Simulation summary

Compound; Space group; System; Method; a_iso(¹⁷O) [MHz]; Electron–nuclear dipolar coupling constant T for ¹⁷O (A∥ = A_iso + 2T) [MHz]; ¹⁷O NQCC [MHz]; η; Atomic spin population (Voronoi partitioning) [electrons]; Local p-channel spin population (PAW-sphere projection) [electrons]
monoclinic InGaZnO4; P2/m, #10; substitutional vanadium on the gallium site, Ga and Zn ordered in rows, charge +1, spin 1/2, about Cs symmetry, nucleus: O with 1 Ga at 1.87 Å, 2 Zn at 2.02 Å and 1 V at 2.12 Å, 2.12 Å from the atom with the most spin; DFT-HSE06; 2.54; -1.06; -2.53; 0.07; 0.005; -0.003